Simulation summary

GGA-PBEsol predicts that NbMoRuC (P$\bar{6}$m2, no. 187) has a min. optical phonon freq. at Γ (imag. as negative) of 58.96 cm-1.
HSE gives the (100) surface of Ag2ClBr (Fmm2) (11.2 Å film) a calculated minimum vertical band gap of 3.024 eV.
PET-OMat-S (machine-learned potential) gives LaAgMo2O8 (I-4) a G$_H$ of 22.34 GPa, a polycrystalline Young's modulus (Hill) of 60.59 GPa, a stiffness matrix element C11 of 106.5 GPa, a stiffness matrix element C12 of 58.90 GPa, a stiffness matrix element C13 of 50.75 GPa and a stiffness matrix element C33 of 98.58 GPa.
r²SCAN predicts that the point defect V$_{Tl}^{0}$ (site 2 of 2) in NaTl$_3$Br$_4$ (Cmmm, no. 65) (32-atom supercell) has a mean outward displacement of first-shell atoms from the defect site of 0.024 Å and a maximum host-atom displacement of 0.193 Å.
GGA-PBEsol gives CsO$_3$Br (11$\bar{2}$0) (R3m, no. 160) (film 16.1 angstroms in thickness) a surface energy of 0.2 J/m2.
GGA-PBEsol gives Fe substituting for Pt (11-fold site) in Pt2Si (P31m) (1 in 18) a substitution energy of 0.8 eV.
GGA-PBEsol gives L21 TiCo$_2$Al (110) (film 4.1 angstroms in thickness) an average DOS within approximately ±0.2 eV of the Fermi level of 0.652 states/eV per atom and a maximum local spin moment of 0.000 Bohr magnetons.
HSE predicts that a neutral K-on-Tl antisite in KTlS (P21/m) (36-atom cell) has a mean outward displacement of first-shell atoms from the defect site of 0.065 Å and a maximum host-atom displacement of 0.188 Å.
r²SCAN gives Sn substituting for S (site 1 of 3) in Cu2HgSiS4 (Pmn21) (1 in 16) a unit-cell parameter a of 7.585 Å, a unit-cell edge length b of 6.580 Å, a c of 6.335 Å, an average bond length at the dopant site (4 nearest neighbors) of 2.612 Å and a per-atom volume change ΔV/V$_0$ of 2.843 %.
SCAN+rVV10 gives Y2AgNi3Ge4 (C222) an average DOS within approximately ±0.4 eV of the Fermi level of 0.445 states/eV per atom.
GGA-PBEsol predicts that the point defect Sn$_{Si}$ in Nb$_4$SiC$_2$P (P$\bar{6}$m2, no. 187) (substitution level 1/4) has a substitution energy of 0.9 eV.
GGA-PBEsol gives the point defect Ag$_{Cu}$ in PtNiCuAl$_3$ (P3m1, no. 156) (substitution level 1/6) an average DOS within approximately ±0.4 eV of the Fermi level of 0.273 states/eV per atom.